DFT (r2SCAN) gives Mg$_4$Sc in I4/mmm, No. 139 a mean Bader charge (Sc) of 0.75 e and a mean Bader charge (Mg) of -0.19 e.
DFT (r2SCAN) gives Ta5Mn4Rh in P4/mmm a mean Bader charge (Ta) of 0.81 e, a mean Bader charge (Mn) of -0.72 e and a mean Bader charge (Rh) of -1.18 e.
DFT (r2SCAN) gives CrNiN$_2$ in I$\bar{4}$2d, No. 122 a mean Bader charge (Ni) of 0.94 e, a mean Bader charge (Cr) of 1.66 e and a mean Bader charge (N) of -1.30 e.
DFT (r2SCAN) predicts that Fe2Pd6Ga in C2/m has a mean Bader charge (Fe) of 0.70 e, a mean Bader charge (Pd) of -0.34 e and a mean Bader charge (Ga) of 0.63 e.
DFT (r2SCAN) gives SnRuCoTi in F$\bar{4}$3m, No. 216 a mean Bader charge (Ti) of 1.40 e, a mean Bader charge (Co) of -0.35 e, a mean Bader charge (Ru) of -1.25 e and a mean Bader charge (Sn) of 0.20 e.
DFT (r2SCAN) gives AuNiY$_3$ in C2/m, No. 12 a mean Bader charge (Y) of 1.36 e, a mean Bader charge (Ni) of -2.06 e and a mean Bader charge (Au) of -2.01 e.
r2SCAN+rVV10 predicts that Y$_2$CeRb$_3$Te$_6$ in C2/m, No. 12 has a mean Bader charge (Rb) of 0.78 e, a mean Bader charge (Ce) of 1.72 e, a mean Bader charge (Y) of 1.89 e and a mean Bader charge (Te) of -1.31 e.
DFT (r2SCAN) predicts that Y$_4$PS$_3$ in Pm$\bar{3}$m, No. 221 has a mean Bader charge (Y) of 1.77 e, a mean Bader charge (P) of -2.05 e and a mean Bader charge (S) of -1.68 e.